First-principles data

Crystal & Space group & Case & Theory & Remark & Result \\
\hline
InGa6P7 & R3m, No. 160 & - & DFT (r2SCAN) & - & lattice constant a 3.897 Å; c-axis length 67.03 Å; crystal density 4.237 g cm⁻³; mean nearest-neighbor separation 2.368 Å \\
LaTaSbO6 & P312, No. 149 & - & DFT (PBEsol) & - & volume per atom 14.4 A^3/atom \\
Pr2Hf2O5S2 & I4/mmm, No. 139 & on the lattice of Pr2Ti2O5S2 & hybrid DFT (HSE06) & - & magnetic moment 0.36 μB/atom \\
ordered Hg0.4Zn0.6S & R3m, No. 160 & - & PET-OMAD-S (machine-learned potential) & - & volume per atom 21.5 A^3/atom \\
Ta2TiVO8 & Cmmm & - & DFT (PBEsol) & - & DOS within ~0.4 eV of EF 0.451 states/eV per atom; degree of spin polarisation around EF 61.35 %; largest local magnetic moment (spin contribution) 1.667 μB \\
BaLaAlO4 & I4mm & - & DFT (r2SCAN) & - & volume per atom 13.6 A^3/atom \\
WRu4 & I4/m, No. 87 & - & DFT (LDA) & - & volume per atom 13.6 A^3/atom \\
ScNi4Li & F-43m, No. 216 & - & PBEsol+DMFT & - & largest persistent d-electron local moment in the paramagnet 0.104 μB; largest equal-time local magnetic moment of any d shell 1.002 μB; quasi-particle mass in units of the bare band mass 1.465 \\
Mg5CoNi2O8 & P4/mmm, No. 123 & - & MACE-MPA-0 (machine-learned potential) & not the ground state & bulk modulus K 142 GPa \\
Mg2Zn3O5 & Imm2 & -4.5% biaxial strain in the (001) plane & DFT (r2SCAN) & - & first-shell Mg bond distance (max.) 1.949 Å; lattice strain Δd/d0 of the (001) planes 6.359 % \\
SiGe4C3 & I-42m & +1.5% biaxial strain in the (100) plane & vdW-DF & - & computed min. direct gap 0.372 eV \\
NiAg4Al5 & P3m1, No. 156 & - & DFT (r2SCAN) & - & DOS within ~0.2 eV of EF 0.341 states/eV per atom \\
IrCoSi4 & R-3m, No. 166 & - & DFT (PBEsol) & - & volume per atom 13.9 A^3/atom \\
Mo2Si & P-31m, No. 162 & +1.5% biaxial strain in the (0001) plane & vdW-DF3-opt1 & - & DOS within ~0.2 eV of EF 0.463 states/eV per atom \\
CdSnO2 & Pmm2, No. 25 & at 4 GPa & DFT (r2SCAN) & - & me* 0.31 m_e \\
W3MoS7Te & P3m1, No. 156 & - & r²SCAN+D3(BJ) & - & hole effective mass (harmonic mean over directions) 1.146 m_e \\